Computed values

ScTa₂Al₄ (I4/mmm) by r2SCAN+D3(BJ)-ATM -> formation energy per atom -0.40 eV per atom
wurtzite-stannite copper zinc silicon selenide, biaxially strained by +2% in the (010) plane, cell otherwise fixed by r2SCANh -> theoretical E_gap 1.42 eV; vs lab value: unstrained Cu2ZnSiSe4 (orthorhombic, wurtzite-derived, Pmn21): band gap = 2.2 eV
Na₂ScSbTe₄ (P2/m) by rMS-RPBEl -> formation energy per atom -0.87 eV per atom
CaSn2S3 (P-3m1) by DFT (PBEsol) -> formation energy per atom -1.02 eV per atom
SnSi₂C₃ (P3m1) by DFT-LDA -> theoretical E_gap 0.00 eV
MgY₂S₃ (P3̄m1) by r2SCAN meta-GGA -> bulk modulus 88 GPa
MnC₄N₆ (manganese(II) dicyanamide) (P4₂/mnm) by DFT-LDA (remark: not the ground state) -> net spin moment 0.45 μB/atom
ZrMo₂Se₈ (P3̄m1) by r2SCAN+D3(BJ) -> effective mass of electrons 0.72 m0